First-principles data

At the LAK level, trigonal As1 Ga1 In1 P1 (P3m1) shows a calculated widest gap near the Fermi level of 0.947 eV and a calculated gap between filled and empty levels of 0.947 eV.
At the r²SCAN level, a sheet of PdBr2 (R-3m) (3 layers) shows a density of states within about 0.2 eV of the Fermi level of 1.828 states/eV per atom.